Simulation summary

HSE06 on r2SCAN geometries predicts that a Zn atom (bonded to 4 O; to 5 O without the defect; 3.29 Å from the defect) at interstitial H (charge -1; as a hydroxyl; nearest metals Zn at 2.4 Å, Ga at 2.7 Å, In at 2.8 Å, In at 2.9 Å and Zn at 3.3 Å) in amorphous InGaZnO4 (a-InGaZnO4) (remark: such values missed their lab check; a learned potential made the glass; metals trap two of the electrons, and in HSE06 such forms are almost never as stable as charge +1; includes a lasting rearrangement of the glass) has a quadrupole coupling C_Q of ⁶⁷Zn of 42.7 MHz.